Simulation summary

According to r2SCAN, Sc2NiP2 (space group P6_3/mmc, hexagonal) has an elastic constant C11 of 228 GPa, an elastic constant C12 of 103 GPa, an elastic constant C13 of 87.5 GPa, an elastic constant C33 of 152 GPa and an elastic constant C44 of 74.1 GPa.
At the r²SCAN+U level, SrTi4O8 (space group C2/m) shows an elastic constant C11 of 255 GPa, an elastic constant C12 of 59.9 GPa, an elastic constant C13 of 25.0 GPa, an elastic constant C22 of 262 GPa, an elastic constant C23 of 34.8 GPa and an elastic constant C33 of 115 GPa.
According to r2SCAN, α-BaZr(PO4)2 (space group C2/m) has an elastic constant C46 of -12.8 GPa.
According to r2SCAN, V12Si3As (space group Pmmm, orthorhombic) has an elastic constant C11 of 322 GPa, an elastic constant C12 of 146 GPa, an elastic constant C13 of 155 GPa, an elastic constant C22 of 323 GPa, an elastic constant C23 of 146 GPa and an elastic constant C33 of 336 GPa.